compound; symmetry; theory; remark; ΔH_mix relative to Sn2CdS3 (I4/mmm) and Sn2CdTe3 (I4/mmm) [meV per atom]
Sn2CdTeS2; Cmcm; PET-OMat-S (machine-learned potential); doubtful: the cell and its end members may not have kept one structure; 55.61
Sn4Cd2Te5S; Cmmm; HISS; doubtful: the cell and its end members may not have kept one structure; 19.11